Within PBEsol + Kubo-Greenwood, random substitution of tantalum by aluminum in hexagonal tantalum nitride (TaN) (P-6m2) (12% of Ta sites, equivalent to 5.9 per 100 total lattice sites, no thermal vibrations, isotropic average) (remark: not checked against measurements; unreliable and perhaps mostly an artifact, as the method gives even the perfect crystal a sizable resistivity; the host has few or slow carriers, so it may be off severalfold) is found to have a ρ_res of 408 μΩ cm and a residual electrical resistivity normalized by defect concentration of 69 μΩ cm per % of sites. Randomly distributed Al vacancies in tetragonal zirconium trialuminide (Al3Zr) (I4/mmm) (D0_23 structure, 5.8 defects per 100 lattice sites, i.e. 8% of the Al sublattice, static lattice, orientationally averaged) was studied in LDA + Kubo-Greenwood on PBEsol geometries (remark: not checked against measurements), where its ρ_res equals 123 μΩ cm and its residual electrical resistivity normalized by defect concentration equals 21 μΩ cm per % of sites. Randomly distributed C interstitials in cubic cobalt monosilicide (CoSi) (P213) (mean over directions with stationary atoms, 3.1 defects for every 100 sites of the host lattice) was studied in PBEsol + Kubo-Greenwood (remark: not checked against measurements; unreliable and perhaps mostly an artifact, as the method gives even the perfect crystal a sizable resistivity; the host has few or slow carriers, so it may be off severalfold; the interstitials may not be on their most stable site; another site could change it twofold or more), where its ρ_res equals 399 μΩ cm and its residual electrical resistivity normalized by defect concentration equals 130 μΩ cm per % of sites. Within LDA + Kubo-Greenwood on PBEsol geometries, randomly distributed C interstitials in cubic rhodium (Rh) (Fm-3m) (mean over directions with stationary atoms, 12.0 defects for every 100 sites of the host lattice) (remark: not checked against measurements) is found to have a ρ_res of 18.2 μΩ cm and a residual electrical resistivity normalized by defect concentration of 1.5 μΩ cm per % of sites. Within r²SCAN + Kubo-Greenwood on PBEsol geometries, randomly distributed C interstitials in orthorhombic nickel monosilicide (NiSi) (Pnma) (12.0 per 100 host sites, initial site from a DFT search, static lattice, directionally averaged) (remark: not checked against measurements; the interstitials may not be on their most stable site; another site could change it twofold or more; a cell changed shape, which a film might not allow; not fully relaxed) is found to have a ρ_res of 199 μΩ cm and a residual electrical resistivity normalized by defect concentration of 17 μΩ cm per % of sites. Within PBEsol + Kubo-Greenwood, randomly placed interstitial N atoms in IrAl (Pm-3m) (2.8 per 100 lattice sites, begun on the site that a learned potential chose, atoms at rest, averaged over directions) (remark: not checked against measurements; the extrapolation to zero broadening is over 20% unsure; spin-orbit coupling, which is left out, would probably raise it; the interstitials may not be on their most stable site; another site could change it twofold or more; many interstitials left their starting site) is found to have a ρ_res of 73.3 μΩ cm and a residual electrical resistivity normalized by defect concentration of 26 μΩ cm per % of sites. Random substitution of titanium by silicon in hexagonal titanium (Ti) (P63/mmc) (mean over directions with stationary atoms, 12.0 defects for every 100 sites of the host lattice) was studied in PBEsol + Kubo-Greenwood (remark: not checked against measurements), where its ρ_res equals 148 μΩ cm and its residual electrical resistivity normalized by defect concentration equals 12 μΩ cm per % of sites. Within r²SCAN + Kubo-Greenwood on PBEsol geometries, randomly distributed O interstitials in cubic scandium trialuminide (Al3Sc) (Pm-3m) (mean over directions with stationary atoms, 12.0 defects for every 100 sites of the host lattice) (remark: not checked against measurements) is found to have a ρ_res of 156 μΩ cm and a residual electrical resistivity normalized by defect concentration of 13 μΩ cm per % of sites. Within PBEsol + Kubo-Greenwood, CoAl as a non-crystalline solid (melt-quenched, begun with parallel moments, atoms at rest, two spin channels in parallel) (remark: this method missed its lab check on glasses; spin mixing could raise it; a learned potential made the glass) is found to have an electrical resistivity in the T → 0 limit of 170 μΩ cm. Randomly placed N vacancies in ZrN (Fm-3m) (12.0 per 100 lattice sites, or 24% of the N sites, atoms at rest, averaged over directions) was studied in PBEsol + Kubo-Greenwood (remark: not checked against measurements), where its ρ_res equals 135 μΩ cm and its residual electrical resistivity normalized by defect concentration equals 11 μΩ cm per % of sites. Randomly distributed O interstitials in cubic nickel disilicide (NiSi2) (Fm-3m) (mean over directions with stationary atoms, 2.9 defects for every 100 sites of the host lattice) was studied in LDA + Kubo-Greenwood on PBEsol geometries (remark: not checked against measurements), where its ρ_res equals 57.8 μΩ cm and its residual electrical resistivity normalized by defect concentration equals 20 μΩ cm per % of sites. Within r²SCAN + Kubo-Greenwood on PBEsol geometries, disorder due to antisite defects in orthorhombic iridium monosilicide (IrSi) (Pnma) (long-range order parameter S = 0.50, with 1 fully ordered and 0 fully disordered, static lattice, directionally averaged) (remark: not checked against measurements; the true value may be far higher, owing to localization; part may come from the host's own distortion; the lattice partly rebuilt itself on relaxing; a cell changed shape, which a film might not allow; not fully relaxed) is found to have a ρ_res of 325 μΩ cm. amorphous W80P20 (melt-quenched, atoms at rest) was studied in LDA + Kubo-Greenwood on PBEsol geometries (remark: the same calculation in r2SCAN missed its lab check on glasses; a learned potential made the glass), where its electrical resistivity in the T → 0 limit equals 141 μΩ cm. amorphous AuAl2 (melt-quenched, atoms at rest) was studied in PBEsol + Kubo-Greenwood (remark: the same calculation in r2SCAN missed its lab check on glasses; a learned potential made the glass), where its electrical resistivity in the T → 0 limit equals 73.9 μΩ cm. Randomly distributed C interstitials in cubic ruthenium aluminide (RuAl) (Pm-3m) (mean over directions with stationary atoms, 6.1 defects for every 100 sites of the host lattice) was studied in PBEsol + Kubo-Greenwood (remark: not checked against measurements), where its ρ_res equals 28.9 μΩ cm and its residual electrical resistivity normalized by defect concentration equals 4.7 μΩ cm per % of sites. Within PBEsol + Kubo-Greenwood, randomly distributed C interstitials in cubic nickel monoaluminide (NiAl) (Pm-3m) (2.8 for every 100 lattice sites, starting position chosen with an ML potential, no atomic motion, mean over directions) (remark: not checked against measurements; the interstitials may not be on their most stable site; another site could change it twofold or more; many interstitials left their starting site) is found to have a ρ_res of 37.9 μΩ cm and a residual electrical resistivity normalized by defect concentration of 13 μΩ cm per % of sites. Random substitution of iridium by phosphorus in cubic iridium (Ir) (Fm-3m) (mean over directions with stationary atoms, 2.9 defects for every 100 sites of the host lattice) was studied in PBEsol + Kubo-Greenwood (remark: not checked against measurements; spin-orbit coupling, which is left out, would probably raise it), where its ρ_res equals 14.6 μΩ cm and its residual electrical resistivity normalized by defect concentration equals 5.1 μΩ cm per % of sites. Within r²SCAN + Kubo-Greenwood on PBEsol geometries, randomly placed Al vacancies in RhAl (Pm-3m) (6.1 per 100 lattice sites, or 12% of the Al sites, atoms at rest, averaged over directions) (remark: not checked against measurements; over 15% unsure, as the sampled cells differ) is found to have a ρ_res of 22.2 μΩ cm and a residual electrical resistivity normalized by defect concentration of 3.6 μΩ cm per % of sites. Random substitution of tungsten by silicon in tetragonal ditungsten nitride (W2N) (I41/amd) (9% of W sites, equivalent to 6.2 per 100 total lattice sites, no thermal vibrations, isotropic average) was studied in r²SCAN + Kubo-Greenwood on PBEsol geometries (remark: not checked against measurements; many defects may have changed form on relaxing), where its ρ_res equals 118 μΩ cm and its residual electrical resistivity normalized by defect concentration equals 19 μΩ cm per % of sites. Within r²SCAN + Kubo-Greenwood on PBEsol geometries, randomly distributed C interstitials in hexagonal ruthenium (Ru) (P63/mmc) (mean over directions with stationary atoms, 3.1 defects for every 100 sites of the host lattice) (remark: not checked against measurements) is found to have a ρ_res of 9.7 μΩ cm and a residual electrical resistivity normalized by defect concentration of 3.1 μΩ cm per % of sites. Random substitution of silicon by phosphorus in tetragonal tungsten disilicide (WSi2) (I4/mmm) (18% of Si sites, equivalent to 12.2 per 100 total lattice sites, no thermal vibrations, isotropic average) was studied in LDA + Kubo-Greenwood on PBEsol geometries (remark: not checked against measurements; the extrapolation to zero broadening is over 20% unsure; the host has few or slow carriers, so it may be off severalfold), where its ρ_res equals 26.4 μΩ cm and its residual electrical resistivity normalized by defect concentration equals 2.2 μΩ cm per % of sites. Within r²SCAN + Kubo-Greenwood on PBEsol geometries, randomly distributed N vacancies in cubic titanium nitride (TiN) (Fm-3m) (12% of N sites, equivalent to 5.8 per 100 total lattice sites, no thermal vibrations, isotropic average) (remark: not checked against measurements) is found to have a ρ_res of 78.1 μΩ cm and a residual electrical resistivity normalized by defect concentration of 14 μΩ cm per % of sites. W45B30N25 as a non-crystalline solid (melt-quench model, fixed atomic positions) was studied in r²SCAN + Kubo-Greenwood on PBEsol geometries (remark: this method missed its lab check on glasses; some light atoms bonded to each other; a learned potential made the glass), where its electrical resistivity in the T → 0 limit equals 244 μΩ cm. Within r²SCAN + Kubo-Greenwood on PBEsol geometries, randomly placed Al vacancies in AuAl (P21/m) (6.0 per 100 lattice sites, or 12% of the Al sites, atoms at rest, averaged over directions) (remark: not checked against measurements; the perfect host distorts too; a cell changed shape, which a film might not allow) is found to have a ρ_res of 45.8 μΩ cm and a residual electrical resistivity normalized by defect concentration of 7.6 μΩ cm per % of sites.